{"compound": "low-density a-InGaZnO4 model with ρ = 4.75 g·cm⁻³", "system": "O atom (bonded to 1 In, 1 Ga and 1 Zn; 2.90 Å from the defect) at an O vacancy holding one H (charge +1; as H on metal; the missing O was bonded to 2 In, 1 Ga and 1 Zn; nearest metals Ga at 2.0 Å, In at 2.0 Å, In at 2.5 Å, Zn at 2.8 Å and Zn at 3.5 Å)", "method": "DFT-r2SCAN", "remark": "such values missed their lab check; a learned potential made the glass", "NQCC C_Q for ¹⁷O [MHz]": 6.43, "EFG asymmetry parameter η": 0.32}
{"compound": "amorphous indium gallium zinc oxide with an atomic ratio of In:Ga:Zn = 1:3:6", "system": "O atom (bonded to 1 In and 3 Zn; 2.90 Å from the defect) at an O vacancy (charge +2; the missing O was bonded to 1 In and 2 Zn; nearest metals In at 2.3 Å, Zn at 2.6 Å, Zn at 2.9 Å, Zn at 2.9 Å and Zn at 3.1 Å)", "method": "LAK on r2SCAN geometries", "remark": "such values missed their lab check; a learned potential made the glass", "NQCC C_Q for ¹⁷O [MHz]": -1.35}
{"compound": "amorphous indium gallium zinc oxide with an atomic ratio of In:Ga:Zn = 1:3:2", "system": "O atom (bonded to 3 Ga; to 2 Ga and 1 Zn without the defect; 2.39 Å from the defect) at an O vacancy holding two H (charge 0; as two H on metals; the missing O was bonded to 1 Ga and 3 Zn; nearest metals Ga at 1.8 Å, Zn at 2.0 Å, Zn at 2.2 Å, Zn at 2.2 Å and Ga at 3.0 Å)", "method": "LAK on r2SCAN geometries", "remark": "such values missed their lab check; a learned potential made the glass", "NQCC C_Q for ¹⁷O [MHz]": 5.41}
{"compound": "amorphous indium gallium zinc oxide with an atomic ratio of In:Ga:Zn = 1:2:1", "system": "O atom (bonded to 1 In, 1 Ga and 2 Zn; 3.71 Å from the defect) at an O vacancy (charge 0; the missing O was bonded to 1 In and 2 Ga; nearest metals Ga at 1.4 Å, In at 1.7 Å, Ga at 2.9 Å, Zn at 3.3 Å and Ga at 3.4 Å)", "method": "HSE06 on r2SCAN geometries", "remark": "such values missed their lab check; a learned potential made the glass", "NQCC C_Q for ¹⁷O [MHz]": -3.30}
{"compound": "amorphous In-Ga-Zn oxide (In:Ga:Zn = 4:2:3)", "system": "O atom (bonded to 4 In; 3.39 Å from the defect) at an O vacancy (charge 0; the missing O was bonded to 3 In and 1 Zn; nearest metals In at 1.7 Å, In at 2.1 Å, Zn at 2.4 Å, In at 2.7 Å and Zn at 3.1 Å)", "method": "LAK on r2SCAN geometries", "remark": "such values missed their lab check; a learned potential made the glass; it may ionize in a larger cell", "NQCC C_Q for ¹⁷O [MHz]": 2.57}
{"compound": "amorphous In2O3", "system": "O atom (bonded to 4 In at 2.05 to 2.24 Å), non-defective cell, melt-quench realization 2", "method": "r2SCAN with semicore states", "remark": "such values missed their lab check; a learned potential made the glass", "NQCC C_Q for ¹⁷O [MHz]": -1.96}